Calculated properties

According to SevenNet-l3i5 (machine-learned potential), Ta2Mo4CrWN4 [No. 107] has a Debye temperature from elastic constants of 387.0 K.

At the HSE level, Cd3HgS2Se2 [No. 160] shows a mass per unit volume of 5.774 g/cm3, an average nearest-neighbour interatomic distance of 2.582 Å, an a of 4.258 Å, a c-axis lattice parameter of 41.76 Å and an average distance from the Hg site to its 4 nearest neighbors of 2.625 Å.

According to r²SCAN+rVV10+SOC, NbF4 [No. 139] (uniaxial [100] strain of +1%) has a theoretical band gap of 0.0 eV.

At the EAM (force field) level, NiAu [P4/nmm] (remark: doubtful: it relaxed to a cell whose proportions differ from the given one's by over 8%) shows a V/N of 14 Å3/atom.

At the HISS level, V4AuSiC2 [No. 187] shows a V/N of 12 Å3/atom.

According to PBEsol+DMFT, RhSn2 [No. 225] has a highest long-lived on-site d-electron moment in the paramagnetic (PM) phase of 0.000 Bohr magnetons, a maximum short-time (τ = 0) d-shell moment of 1.107 Bohr magnetons and a ratio of the quasiparticle effective mass to the band mass of 1.029.

At the GGA-PBEsol level, CdZn3STe3 [R3m] shows a hole effective mass m_h* harmonically averaged over directions of 0.194 mₑ, a G_H of 22.14 GPa, a VRH Young's modulus of 58.30 GPa, a single-crystal elastic constant C11 of 85.85 GPa and a single-crystal elastic constant C12 of 36.03 GPa.

According to optPBE-vdW, BiSbAs2 [No. 160] (uniaxial [1-100] strain of -0.5%) (remark: doubtful) has a Fermi velocity averaged over the Fermi surface of 4.824 10⁵ m/s.

At the DFT-LDA level, HgSn4S5 [No. 166] shows a V/N of 22 Å3/atom.

At the LDA+SOC level, BeCdSeTe [Pmm2] shows a theoretical minimum vertical band gap of 0.697 eV.

According to HSE, ordered Mg0.5Hg0.5S [No. 166] (pressure: 6 GPa) has a theoretical minimum vertical band gap of 2.699 eV.

According to r²SCAN, Ga2O [P63mc] has a N(E) within ~0.2 eV of E_F of 0.115 states/eV per atom.